Simulation summary

According to DFT (r2SCAN), a defect pair of C replacing Al and Ga replacing Al in α-Al₂O₃ in R3̄c (charge state +1) has a Bader charge of O (one atom 3.3 Å from the defect's centre) of -1.57 e, a Bader charge of O (one atom 3.6 Å from the defect's centre) of -1.68 e, a Bader charge of Al (one atom 3.7 Å from the defect's centre) of 2.52 e, a Bader charge of O (one atom 4.1 Å from the defect's centre) of -1.68 e and a Bader charge of Al (one atom 4.5 Å from the defect's centre) of 2.52 e.

According to r2SCAN+rVV10, Mo substituting for Se in free-standing monolayer 2H-WSe₂ has a most stable charge with Fermi level in mid gap of 0.00 e.

According to ωB97M-V/C-PCM//B3LYP-D4, the aqueous cleavage of the Ta-N bond of TaO(OH)2-NHTaO(OH)2 (a cluster model of the oxidised surface of a nitride of Ta) by OH⁻ (3 further explicit waters, etchant at 1 mol/L, hydrolysis) (remark: this method missed its lab check; the metal has fewer neighbors than in many solids, so may react far more easily than its film; the metal may hold too few waters; ωB97M-V's barriers on metals are below measured ones; forms with a further bridge, which can be much lower, were left out) has a Gibbs energy barrier at 25 °C (largest rise from the reactants or any minimum reached first) of 26.5 kJ/mol and a log10 of the Eyring rate per bond in s⁻¹ (25 °C, 1 mol/L of etchant) of 8.2.

At the r2SCAN+rVV10 level, wz-Al₀.₆₇Sc₀.₃₃N:Zn,Ti with 4.17% Zn and 4.17% Ti as percentages of all cation sites (0 GPa, Al₂₈Sc₁₆Ti₂Zn₂N₄₈ quasirandom supercell, single configuration) shows a mean Born effective charge of Al (perpendicular to c) of 2.68 e, a mean Born effective charge of Al (along c) of 2.80 e, a mean Born effective charge of Sc (perpendicular to c) of 3.01 e, a mean Born effective charge of Sc (along c) of 3.28 e, a mean Born effective charge of Ti (perpendicular to c) of 3.49 e and a mean Born effective charge of Ti (along c) of 4.18 e.